Simulation summary

When C on O's site next to a vacancy of O in alpha-Al2O3 [R-3c] (in its lowest form at each charge) is calculated with DD-r2SCAN (remark: the supercell may bias an open shell's anisotropy; not checked against measurements), the sensitivity of the defect formation energy to biaxial tensile strain in the (001) plane, charge state +1, electron chemical potential at the VBM is -187 meV/%, the lowest slope of formation energy vs. tensile strain among defect orientations, uniaxial stress along [100], charge +1, Fermi level at the valence band maximum is -105 meV/% and the max. dE_f/dε over orientations (uniaxial stress ∥ [100], tensile ε > 0, q = +1, E_F = E_VBM) is -31 meV/%. When a Rh interstitial defect in beta-trisilicon tetranitride (minimum-energy configuration at every charge state) is calculated with DD-r2SCAN (remark: the supercell may bias an open shell's anisotropy; not checked against measurements), the slope of the defect formation energy versus biaxial strain in the (001) plane (tensile positive) for charge state 0 is -66 meV/%, the strain sensitivity of the defect formation energy under [100] uniaxial tensile stress, signed minimum over orientations (q = 0) is -55 meV/% and the strain derivative of the defect formation energy for uniaxial stress along [100] (tensile strain positive), charge state 0, maximum over defect orientations is 21 meV/%. We ran DFT-r2SCAN on Os on Si's site in α-quartz SiO2 [P3221] (in its lowest form at each charge) (remark: the supercell may bias an open shell's anisotropy; not checked against measurements) and found that its sensitivity of the defect formation energy to biaxial tensile strain in the (001) plane, charge state -1, electron chemical potential at the VBM is -10 meV/%, its lowest slope of formation energy vs. tensile strain among defect orientations, uniaxial stress along [100], charge -1, Fermi level at the valence band maximum is -57 meV/% and its max. dE_f/dε over orientations (uniaxial stress ∥ [100], tensile ε > 0, q = -1, E_F = E_VBM) is 24 meV/%. When a Co-on-Mg substitution in magnesia [Fm-3m] (minimum-energy configuration at every charge state) is calculated with DD-r2SCAN (remark: the supercell may bias an open shell's anisotropy; not checked against measurements), the sensitivity of the defect formation energy to biaxial tensile strain in the (001) plane, charge state -1, electron chemical potential at the VBM is -57 meV/% and the dE^f/dε under [110] uniaxial tension, charge state -1, E_F = E_V is -27 meV/%. We ran DFT-HSE06 on Fe on In's site in bixbyite In2O3 [Ia-3] (in its lowest form at each charge) (remark: the supercell may bias an open shell's anisotropy; not checked against measurements) and found that its min. slope of formation energy vs. (001) biaxial tensile strain across orientational variants of the defect, q = +1, E_F = VBM is 76 meV/%, its maximum dE_f/dε over defect orientations for biaxial tensile strain in the (001) plane, q = +1, E_F at the VBM is 92 meV/%, its lowest slope of formation energy vs. tensile strain among defect orientations, uniaxial stress along [110], charge +1, Fermi level at the valence band maximum is -23 meV/% and its max. dE_f/dε over orientations (uniaxial stress ∥ [110], tensile ε > 0, q = +1, E_F = E_VBM) is 79 meV/%. When Cr on Si's site in Si2N2O [Cmc21] (in its lowest form at each charge) is calculated with DFT-HSE06 (remark: the supercell may bias an open shell's anisotropy; not checked against measurements), the sensitivity of the defect formation energy to biaxial tensile strain in the (001) plane, charge state -2, electron chemical potential at the VBM is -264 meV/% and the dE^f/dε under [100] uniaxial tension, charge state -2, E_F = E_V is -137 meV/%. We ran DFT-HSE06 on a Si-on-Hf substitution paired with a N-on-O substitution in hafnium zirconate [Pc] (ordered phase of the alloy, minimum-energy defect configuration at each q) (remark: the supercell may bias an open shell's anisotropy; not checked against measurements) and found that its sensitivity of the defect formation energy to biaxial tensile strain in the (001) plane, charge state +2, electron chemical potential at the VBM is -77 meV/% and its dE^f/dε under [100] uniaxial tension, charge state +2, E_F = E_V is -107 meV/%. When an Ag interstitial defect in monoclinic hafnium dioxide (minimum-energy configuration at every charge state) is calculated with DD-r2SCAN (remark: the supercell may bias an open shell's anisotropy; not checked against measurements), the sensitivity of the defect formation energy to biaxial tensile strain in the (001) plane, charge state +2, electron chemical potential at the VBM is -175 meV/% and the dE^f/dε under [100] uniaxial tension, charge state +2, E_F = E_V is -39 meV/%. When a Li-on-Ga substitution in beta-gallia [C2/m] (minimum-energy configuration at every charge state) is calculated with DFT-r2SCAN (remark: the supercell may bias an open shell's anisotropy; not checked against measurements), the sensitivity of the defect formation energy to biaxial tensile strain in the (001) plane, charge state -1, electron chemical potential at the VBM is -21 meV/% and the dE^f/dε under [100] uniaxial tension, charge state -1, E_F = E_V is -18 meV/%. When an oxygen divacancy in C-type yttrium(III) oxide (minimum-energy configuration at every charge state) is calculated with DFT-HSE06 (remark: the supercell may bias an open shell's anisotropy; not checked against measurements), the min. slope of formation energy vs. (001) biaxial tensile strain across orientational variants of the defect, q = +1, E_F = VBM is -31 meV/%, the maximum dE_f/dε over defect orientations for biaxial tensile strain in the (001) plane, q = +1, E_F at the VBM is 5 meV/%, the lowest slope of formation energy vs. tensile strain among defect orientations, uniaxial stress along [110], charge +1, Fermi level at the valence band maximum is -20 meV/% and the max. dE_f/dε over orientations (uniaxial stress ∥ [110], tensile ε > 0, q = +1, E_F = E_VBM) is 23 meV/%. When a Co-on-La substitution in hexagonal lanthanum(III) oxide [P-3m1] (minimum-energy configuration at every charge state) is calculated with DFT-HSE06 (remark: the supercell may bias an open shell's anisotropy; not checked against measurements), the sensitivity of the defect formation energy to biaxial tensile strain in the (001) plane, charge state -2, electron chemical potential at the VBM is -110 meV/%, the lowest slope of formation energy vs. tensile strain among defect orientations, uniaxial stress along [100], charge -2, Fermi level at the valence band maximum is -27 meV/% and the max. dE_f/dε over orientations (uniaxial stress ∥ [100], tensile ε > 0, q = -2, E_F = E_VBM) is -11 meV/%. When a Zn-on-Sn substitution in cassiterite (stannic oxide) (minimum-energy configuration at every charge state) is calculated with HSEsol (remark: the supercell may bias an open shell's anisotropy; not checked against measurements), the sensitivity of the defect formation energy to biaxial tensile strain in the (001) plane, charge state -1, electron chemical potential at the VBM is -64 meV/% and the dE^f/dε under [100] uniaxial tension, charge state -1, E_F = E_V is -13 meV/%. When a Ge-on-Hf substitution in zircon-type hafnium orthosilicate (minimum-energy configuration at every charge state) is calculated with DD-r2SCAN (remark: the supercell may bias an open shell's anisotropy; not checked against measurements), the sensitivity of the defect formation energy to biaxial tensile strain in the (001) plane, charge state +1, electron chemical potential at the VBM is 325 meV/%, the lowest slope of formation energy vs. tensile strain among defect orientations, uniaxial stress along [100], charge +1, Fermi level at the valence band maximum is 120 meV/% and the max. dE_f/dε over orientations (uniaxial stress ∥ [100], tensile ε > 0, q = +1, E_F = E_VBM) is 188 meV/%. We ran DFT-HSE06 on an Y-on-Ge substitution in rutile germanium oxide (minimum-energy configuration at every charge state) (remark: the supercell may bias an open shell's anisotropy; not checked against measurements) and found that its slope of the defect formation energy versus biaxial strain in the (001) plane (tensile positive) for charge state 0 is -262 meV/% and its strain derivative of the defect formation energy under uniaxial tension along [100], charge state 0 is -72 meV/%. When a Cr-on-Ti substitution in anatase titania [I4₁/amd] (minimum-energy configuration at every charge state) is calculated with DFT-HSE06 (remark: the supercell may bias an open shell's anisotropy; not checked against measurements), the sensitivity of the defect formation energy to biaxial tensile strain in the (001) plane, charge state -1, electron chemical potential at the VBM is -87 meV/% and the dE^f/dε under [100] uniaxial tension, charge state -1, E_F = E_V is -35 meV/%. We ran DFT-r2SCAN on a missing O atom paired with a F-on-O substitution in monoclinic zirconium oxide [P2₁/c] (minimum-energy configuration at every charge state) (remark: the supercell may bias an open shell's anisotropy; not checked against measurements) and found that its slope of the defect formation energy versus biaxial strain in the (001) plane (tensile positive) for charge state 0 is -33 meV/% and its strain derivative of the defect formation energy under uniaxial tension along [100], charge state 0 is -4 meV/%. When a missing In atom paired with Ga on the Zn site in indium gallium zinc oxide [P2/m] (cation-ordered structure, lowest-energy configuration for each charge state) is calculated with DFT-HSE06 (remark: the supercell may bias an open shell's anisotropy; not checked against measurements), the sensitivity of the defect formation energy to biaxial tensile strain in the (001) plane, charge state -1, electron chemical potential at the VBM is 45 meV/% and the dE^f/dε under [100] uniaxial tension, charge state -1, E_F = E_V is 39 meV/%.